Computed values

MACE-MPA-0 (machine-learned potential) gives Sc<sub>2</sub>TaNbO<sub>8</sub> [P2] (1/1 superlattice) a bulk modulus K of 162 GPa.

SevenNet-0 (machine-learned potential) predicts that Fe<sub>2</sub>Rh<sub>2</sub>N [P4/mmm] has a Voigt–Reuss–Hill shear modulus of 55.49 GPa, a Hill Young's modulus E<sub>H</sub> of 155.1 GPa, a single-crystal elastic constant C11 of 332.1 GPa, a single-crystal elastic constant C12 of 226.8 GPa, a single-crystal elastic constant C13 of 162.3 GPa and a single-crystal elastic constant C33 of 520.8 GPa.

DFT-PBEsol gives CdZnO<sub>2</sub> [Pmc2<sub>1</sub>] a volume of 13.9 A^3/atom.

PET-OMAD-S (machine-learned potential) gives TaVNb<sub>2</sub>As<sub>2</sub>P<sub>2</sub> [Pmm2] (1/1 superlattice) a ΔE<sub>f</sub> of -0.84 eV/atom.

PBEsol+D3(BJ) predicts that NaLiZn<sub>3</sub>Te<sub>4</sub> [P-43m] (1/1 superlattice) has a computed energy band gap of 1.16 eV.

PBE+D3(BJ) predicts that a sheet of GaTe (two layers, parallel, Te over Te) has an interlayer binding energy of the bilayer of 0.185 J/m².

HSE06@PBE gives Mg<sub>2</sub>TeSe [P4/mmm] (3/3 superlattice) a computed energy band gap of 1.41 eV.

MACE-MPA-0 (machine-learned potential) gives Hg2SeS [P3m1] a Voigt–Reuss–Hill shear modulus of 12.89 GPa, a Hill Young's modulus E<sub>H</sub> of 35.12 GPa, a single-crystal elastic constant C11 of 59.29 GPa, a single-crystal elastic constant C12 of 35.80 GPa, a single-crystal elastic constant C13 of 29.55 GPa and a single-crystal elastic constant C33 of 75.41 GPa.